InGaAlAs3 (11-20) surface (space group P3m1), 6.2 Å thick layer; SCAN; ionization energy: 5.33 eV
RbMgSbBr6 (space group P312); DFT (r2SCAN); unit-cell edge length a: 7.110 Å; c: 7.641 Å
WV3Se8, neutral V vacancy (site 3 of 3) in a sheet, 36-atom cell; hybrid DFT (HSE06); WF: 5.24 eV
CdCrF6 (space group R-3); mTASK; largest atomic spin magnetic moment: 2.138 Bohr magnetons
ordered TaW0.8Mo0.2 (110) surface (space group P4/mmm), 9.1 Å thick layer; hybrid DFT (HSE06); WF: 4.90 eV
Sc3Ru2In3 (space group P31m), neutral antisite In on the Sc sublattice, simulation box of 24 atoms; DFT (r2SCAN); density of electronic states g(E) within roughly 0.4 eV on either side of the Fermi level: 0.639 states/eV per atom
Ga2AlPAs2 (010) surface (space group Imm2), 4.0 Å thick layer; DFT (r2SCAN); ionization energy: 5.64 eV
CaPd4Ga2Al (space group R-3m); DFT (r2SCAN); V/N: 16.8 Å^3/atom
K2CdO2 (space group Pbcn), substitutional Sr impurity at the K site, 1 out of 16; hybrid DFT (HSE06); energy of substitution: -1.06 eV
PtPd6Cu (space group P4/mmm), neutral missing Cu atom, 32 atoms per supercell, pure elements as reference; MS-B86bl (remark: doubtful: it includes the strain energy of another functional's geometry); formation energy E_f: 1.60 eV
W2Mo4AlGa (space group Pmmm); hybrid DFT (HSE06); V/N: 15.0 Å^3/atom
Mg3In (space group P63/mmc), substitutional Sn impurity at the In site, 1 out of 12; rVV10; density of electronic states g(E) within roughly 0.4 eV on either side of the Fermi level: 0.440 states/eV per atom
TaMn, (110)-cut slab, ≈13 Å thick, Mn → Fe substitution at the outermost Mn sites; hybrid DFT (HSE06); calculated bandgap energy: 0.00 eV
Na2ScO6I (space group R-3), substitutional Br impurity at the I site, 1 out of 4; HISS; calculated widest gap in the density of states around EF: 4.315 eV; calculated HOMO-LUMO energy gap ΔEHL: 4.315 eV
Sr2Au4InGa3 (space group P-4m2), neutral missing Au atom (site 3 of 3), 30 atoms per supercell, pure elements as reference; PET-MAD-S 1.6 (machine-learned potential); formation energy E_f: 1.31 eV
Ga2Se2Te (space group I41md), substitutional As impurity at the Se site, 1 out of 12; BEEF-vdW (remark: doubtful: it includes the strain energy of another functional's geometry); energy of substitution: 1.50 eV
TmNi2P2 (100) surface (space group I4/mmm), 3.8 Å thick layer; DFT-PBEsol; total magnetic moment per atom: 0.27 μ_B/atom
In3Se4 (space group P-43m), substitutional P impurity at the Se site, 1 out of 16; optPBE-vdW (remark: doubtful: it includes the strain energy of another functional's geometry); energy of substitution: 0.29 eV
In4GaAs3Sb2 (11-20) surface (space group R3m), 4.4 Å thick layer; DFT-PBEsol; ionization energy: 5.03 eV
CaBe2N2 (space group I4/mcm), (100) surface, 11.1 Å film; hybrid DFT (HSE06); specific surface energy: 2.55 J m-2
Pd3AuSn2Sb6 (space group R-3), substitutional Cd impurity at the Pd site, 1 out of 6; DFT-PBEsol; energy of substitution: 1.61 eV
YScIr (010) surface (space group Pnma), 12.7 Å thick layer; DFT (r2SCAN); average nearest-neighbor distance ⟨dNN⟩: 2.665 Å; geometric slab thickness excluding atomic radii: 10.74 Å; shortest interatomic contact: 2.546 Å
InGa2Sn (space group P4/nmm); rMS-RPBEl (remark: doubtful); density of electronic states g(E) within roughly 0.4 eV on either side of the Fermi level: 0.500 states/eV per atom
TiZr2TaSe8 (space group C2/m), Te substituting for Se (site 1 of 4), 1 in 16; HSE12; density of electronic states g(E) within roughly 0.4 eV on either side of the Fermi level: 0.249 states/eV per atom
orthorhombic yttrium nickelate perovskite (100) surface, 5.5 Å thick layer; DFT (LDA) (remark: doubtful: it includes the strain energy of another functional's geometry); specific surface energy: 1.59 J m-2
Sc2PdAg (space group P4/mmm); DFT-PBEsol (remark: without LO-TO splitting); highest-frequency Γ mode without LO–TO splitting: 250 1/cm
Ag2CdGeS4 (space group Pmn21), substitutional Be impurity at the Ge site, 1 out of 4; DFT (r2SCAN) (remark: doubtful: the moment doesn't fit the electron count, so bands are partly filled on this k-mesh); total magnetization of the cell: 0.869 Bohr magnetons; largest atomic spin magnetic moment: 0.157 Bohr magnetons
Ta2Mo2Se5Te3 (space group P1); r2SCAN+rVV10; unit-cell edge length a: 3.475 Å; cell parameter along the b axis: 6.021 Å; c: 13.86 Å
Hf4AlP (100) surface (space group I422), 16.3 Å thick layer; r2SCAN+SOC (remark: doubtful: it includes the strain energy of another functional's geometry); specific surface energy: 2.51 J m-2
SrSbO2Cl (space group Cmcm), (100) surface, 5.6 Å film; HSE12; calculated bandgap energy: 3.50 eV
Cu3Nb2O8 (space group P-1); PBEsol+DMFT (remark: not the ground state); maximum dynamically screened moment of a d shell in the paramagnetic state: 0.928 Bohr magnetons; largest unscreened (instantaneous) d-shell local moment: 0.979 Bohr magnetons
UPt3 (0001) surface (space group P63/mmc), 9.9 Å thick layer; DFT (r2SCAN) (remark: doubtful); WF: 4.51 eV